First-principles data

Q: What does TASK give for H interstitial near the interface of SiO2 and Si0.5Ge0.5(001) strained to Si (0.6 Å inside a-SiO2 from interface 1, Si coordination number 2 (q = +1) and 1 (q = -1)) (remark: one site in one model; one charge is only metastable; its rebonding leaves an atom further out short of a bond; the same calculation in HSE06 missed its lab check)?
A: The ε(+1/0) − E_VBM, Si0.5Ge0.5 is -0.08 eV, the ε(+1/-1) − E_VBM, Si0.5Ge0.5 is -0.06 eV and the ε(0/-1) − E_VBM, Si0.5Ge0.5 is -0.05 eV.